Computed values

Task: estimate the PET-OMat-S (machine-learned potential) result for VRe3 [Cmmm].
Answer: ΔEf 0.03 eV/atom

Q: What does PBE+U give for AgMnGe2O6 [P2]?
A: The mean atomic volume is 16.2 A^3/atom.

Q: What does revTPSS give for W2CoNi [Pmmm] (remark: doubtful: it includes the strain energy of another functional's geometry)?
A: The ΔEf is 0.07 eV/atom.

Task: estimate the r²SCAN result for ZrSiC2 [R3m] (+2.25% strain applied along the [0001] axis).
Answer: mean atomic volume 13.5 A^3/atom